Simulation summary

formula  case  method  remark  result
wet chemical oxidation of the In-Sb bond in InSb (cluster model InCl2(H2O)-SbH2) by aqueous Br2  3 additional explicit water molecules, 1 M etchant, stepwise oxidation  ωB97M-V/SMD//B3LYP-D4  this method missed its lab check; includes the metal's uptake of water; the metal may hold too few waters  E_elec(RC) rel. to isolated reactants -48.9 kJ/mol; electronic energy of the intermediate relative to the separated reactants (with the bond whole and no new group other than water on the metal after the oxidant has split) -257.5 kJ/mol; electronic energy of the post-reaction complex with respect to the separated reactants -308.8 kJ/mol
wet chemical oxidation of the Si-Ge bond in SiGe (cluster model Si(GeH3)3-GeH3) by aqueous H2SO5  one-step oxidation mechanism, with 3 additional explicit waters, etchant as a preformed complex at 1 M  ωB97M-V/SMD//B3LYP-D4  this method missed its lab check  E_elec(RC) rel. to isolated reactants -26.5 kJ/mol; electronic energy of the post-reaction complex with respect to the separated reactants -451.4 kJ/mol
Si-Si bond of the silicon cluster model SiH3-SiH3 undergoing oxidation by H2O2 in aqueous solution  4 additional explicit water molecules, 1 M etchant, stepwise oxidation  ωB97M-V/SMD//B3LYP-D4  this method missed its lab check  E_elec(RC) rel. to isolated reactants -15.7 kJ/mol; electronic energy of TS1 (Si–O bond formation and 2 H transfers) relative to the separated reactants 59.0 kJ/mol; ΔE_INT with the bond unbroken vs. separated reactants 55.1 kJ/mol; SCF energy of TS2 relative to the separated reactants, Si-O bond making, Si-Si and O-O bond rupture with H transfer 85.4 kJ/mol; electronic energy of the post-reaction complex with respect to the separated reactants -526.0 kJ/mol
aqueous H2O2/HF oxidation of the edge SiHF-Si bond on an H-terminated Si10 cage representing Si(100)  3 additional explicit water molecules, 1 M preassociated etchant, stepwise oxidation  ωB97M-V/SMD//B3LYP-D4  this method missed its lab check  E_elec(RC) rel. to isolated reactants -26.6 kJ/mol; electronic energy ΔE of transition state 1 (hydrogen transfer and Si–O bond formation) referenced to the free reactants -4.2 kJ/mol; relative electronic energy of the adduct intermediate (separated reactants set to zero) -13.1 kJ/mol; SCF energy of TS2 relative to the separated reactants, Si-O bond making, Si-Si and O-O bond rupture with H transfer 16.4 kJ/mol; electronic energy of the post-reaction complex with respect to the separated reactants -534.1 kJ/mol
the aqueous cleavage of the Ti-N bond of Ti(OH)3-NHTi(OH)3 (a cluster model of the oxidised surface of a nitride of Ti) by H2O2 (keeping its O-O bond)  3 further explicit waters, etchant at 1 mol/L, a path on which the metal first binds the new group  ωB97M-V/SMD//B3LYP-D4  this method missed its lab check; includes the metal's uptake of water; the metal may hold too few waters; forms with a further bridge, which can be much lower, were left out  E_elec(RC) rel. to isolated reactants -111.8 kJ/mol; ΔE‡_el (separated reactants → TS1, Ti-O bond formation) -97.9 kJ/mol; TS2 electronic energy (H transfer, vs. free reactants) -85.2 kJ/mol; electronic energy, with respect to the isolated reactants, of the second intermediate with the bond unbroken and a new group other than H2O bound to the metal centre -118.7 kJ/mol; electronic energy of the third transition state (hydrogen transfer) with respect to the separated reactants -108.2 kJ/mol
aqueous cleavage of the Si-O bond of SiH2(SiH3)-OH (a cluster model of silicon) by OH⁻  associative pathway, 3 additional explicit waters, etchant concentration 1 mol/L  ωB97M-V/SMD//B3LYP-D4  this method missed its lab check  E_elec(RC) rel. to isolated reactants -76.4 kJ/mol; ΔE‡_el (separated reactants → TS1, Si-O bond formation) -31.8 kJ/mol; relative electronic energy of the adduct intermediate (separated reactants set to zero) -62.1 kJ/mol; electronic energy of TS2 (Si-O bond cleavage) relative to the separated reactants -34.1 kJ/mol; electronic energy of the post-reaction complex with respect to the separated reactants -73.8 kJ/mol
cleavage of the Si–O bond by HF in water for the Si(OH)3-OSi(OH)3 cluster model of SiO2  associative pathway, 4 additional explicit waters, etchant concentration 1 mol/L  ωB97M-V/SMD//B3LYP-D4  this method missed its lab check  E_elec(RC) rel. to isolated reactants -65.6 kJ/mol; ΔE‡_el (separated reactants → TS1, Si-F bond formation) -27.8 kJ/mol; Eel(INT1, adduct) − Eel(separated reactants) -55.9 kJ/mol; TS2 electronic energy (H transfer, vs. free reactants) -46.8 kJ/mol; electronic energy ΔE of intermediate 2 (adduct) referenced to the free reactants -50.9 kJ/mol; electronic energy of TS3 (Si-O bond cleavage) relative to the separated reactants -43.9 kJ/mol
Si–Si bond oxidation in SiH(SiH3)2-SiH3 (Si cluster model) by aqueous HO2⁻  4 additional explicit water molecules, 1 M etchant, stepwise oxidation  ωB97M-V/SMD//B3LYP-D4  this method missed its lab check  E_elec(RC) rel. to isolated reactants -30.0 kJ/mol; ΔE‡_el (separated reactants → TS1, Si-O bond formation) -24.2 kJ/mol; ΔE_INT with the bond unbroken vs. separated reactants -41.9 kJ/mol; SCF energy of TS2 relative to the separated reactants, Si-O bond making, Si-Si and O-O bond rupture with H transfer -2.4 kJ/mol; electronic energy of the post-reaction complex with respect to the separated reactants -536.3 kJ/mol
the aqueous cleavage of the Si-O bond of Si(OSiH3)F2-OSiH3 (a cluster model of SiO2) by HF2⁻  no further explicit waters, etchant at 1 mol/L, associative path  ωB97M-V/SMD//B3LYP-D4  this method missed its lab check; with so few waters the separated reactants lie too high, so the etchant seems too reactive  E_elec(RC) rel. to isolated reactants -43.4 kJ/mol; ΔE‡_el (separated reactants → TS1, Si-F bond formation) -45.5 kJ/mol; Eel(INT1, adduct) − Eel(separated reactants) -68.1 kJ/mol; electronic energy of transition state 2 with respect to the isolated reactants, Si-F formation and H transfer 3.1 kJ/mol; electronic energy ΔE of intermediate 2 (adduct) referenced to the free reactants -74.0 kJ/mol; relative electronic energy of intermediate 3 (adduct, separated reactants as zero) -75.2 kJ/mol
H3PO4-induced scission of the Si–O linkage of Si(OH)3-OH in the aqueous phase  no additional explicit waters, 1 M etchant, associative pathway  ωB97M-V/SMD//B3LYP-D4  this method missed its lab check  E_elec(RC) rel. to isolated reactants -40.4 kJ/mol; electronic energy ΔE of transition state 1 (hydrogen transfer and Si–O bond formation) referenced to the free reactants 9.7 kJ/mol; Eel(INT1, adduct) − Eel(separated reactants) -26.4 kJ/mol; electronic energy ΔE of intermediate 2 (adduct) referenced to the free reactants -26.4 kJ/mol; electronic energy of TS2 (Si-O bond cleavage) relative to the separated reactants -16.7 kJ/mol; electronic energy of the post-reaction complex with respect to the separated reactants -47.8 kJ/mol
OH⁻-mediated Si–N bond scission in the SiCN model cluster Si(OH)3-N(CH3)SiH3 in water  associative pathway, 3 additional explicit waters, etchant concentration 1 mol/L  ωB97M-V/SMD//B3LYP-D4  this method missed its lab check  E_elec(RC) rel. to isolated reactants -86.7 kJ/mol; ΔE‡_el (separated reactants → TS1, Si-O bond formation) -32.4 kJ/mol; Eel(INT1, adduct) − Eel(separated reactants) -70.8 kJ/mol; TS2 electronic energy (H transfer, vs. free reactants) -36.3 kJ/mol; electronic energy ΔE of intermediate 2 (adduct) referenced to the free reactants -54.7 kJ/mol; electronic energy of TS3 (Si-N bond cleavage) relative to the separated reactants -51.5 kJ/mol
the aqueous cleavage of the Ge-O bond of Ge(OH)3-OSiH3 (a cluster model of SiGe's oxide) by water  1 further explicit water, in pure water, associative path  ωB97M-V/SMD//B3LYP-D4  this method missed its lab check  E_elec(RC) rel. to isolated reactants -36.5 kJ/mol; ΔE‡_el (separated reactants → TS1, Ge-O bond formation) -18.4 kJ/mol; relative electronic energy of the adduct intermediate (separated reactants set to zero) -27.3 kJ/mol; electronic energy of TS2 (Ge–O bond cleavage and 2 H transfers) relative to separated reactants 23.5 kJ/mol; electronic energy of the post-reaction complex with respect to the separated reactants -23.6 kJ/mol
HF-induced cleavage of the Si-C bond of SiF3-CH2Cl in water (cluster model of an as-deposited or plasma-treated low-k film)  associative pathway, 3 additional explicit waters, etchant concentration 1 mol/L  ωB97M-V/SMD//B3LYP-D4  this method missed its lab check  E_elec(RC) rel. to isolated reactants -20.0 kJ/mol; electronic energy of the first transition state relative to the separated reactants (Si-F forms, Si-O forms and H transfer) -0.3 kJ/mol; relative electronic energy of the adduct intermediate (separated reactants set to zero) -40.1 kJ/mol; ΔE(TS2, Si–C cleavage + H transfer) vs. separated reactants 62.6 kJ/mol; electronic energy of the post-reaction complex with respect to the separated reactants -151.8 kJ/mol
reaction in which OH⁻ cleaves the Ti–N bond of TiF3-NHTi(OH)3, a model fragment of an oxidised titanium nitride surface, in an aqueous medium  with 3 extra water molecules treated explicitly, 1 mol L⁻¹ etchant, via hydrolysis  ωB97M-V/SMD//B3LYP-D4  this method missed its lab check; includes the metal's uptake of water; the metal may hold too few waters; forms with a further bridge, which can be much lower, were left out  E_elec(RC) rel. to isolated reactants -246.8 kJ/mol; electronic energy of the post-reaction complex with respect to the separated reactants -288.8 kJ/mol
splitting of the Mo–N bond of MoO2(OH)-NHMoO2OH (a molecular model of the oxidised surface of molybdenum nitride) on reaction with H3PO4 in water  3 additional explicit water molecules, 1 M etchant, pathway in which the metal first binds the incoming group  ωB97M-V/SMD//B3LYP-D4  this method missed its lab check; includes the metal's uptake of water; the metal may hold too few waters; forms with a further bridge, which can be much lower, were left out  E_elec(RC) rel. to isolated reactants -102.9 kJ/mol; ΔE‡_el (separated reactants → TS1, Mo-O bond formation) -83.1 kJ/mol; electronic energy ΔE of intermediate 1 (bond unbroken, new ligand other than H₂O on the metal centre) with respect to the free reactants -94.3 kJ/mol; TS2 electronic energy (H transfer, vs. free reactants) -92.0 kJ/mol; electronic energy, with respect to the isolated reactants, of the second intermediate with the bond unbroken and a new group other than H2O bound to the metal centre -125.9 kJ/mol; electronic energy of the post-reaction complex with respect to the separated reactants -164.5 kJ/mol
H2O2 oxidation of the Ge–Ge linkage of GeH2(GeH3)-GeH3 (a molecular model of germanium) in water  single-step oxidation in 1 M etchant, 6 extra water molecules treated explicitly  ωB97M-V/SMD//B3LYP-D4  this method missed its lab check  E_elec(RC) rel. to isolated reactants -25.5 kJ/mol; electronic energy of the transition state relative to the separated reactants (2 Ge-O bonds form, Ge-Ge breaks and O-O breaks) 124.2 kJ/mol; electronic energy of the post-reaction complex with respect to the separated reactants -381.2 kJ/mol